Si(111), with one CH3 on each top Si atom, recoil ejection of Si(CH3) from the surface, entire Si(CH3) fragment knocked perpendicularly away from the surface, initially held by 3 Si–Si bonds with its Si atom 2.30 Å lower than the highest atom, lateral cell area 1.15 nm², 0 K by DFT-r2SCAN (remark: Bader's method divides the host's own bonds unreliably) -> atoms-in-molecules (AIM) charge on the kicked Si before the impulse 0.59 e, mean partial charge from Bader analysis on the silicon attached to it before momentum transfer 0.04 e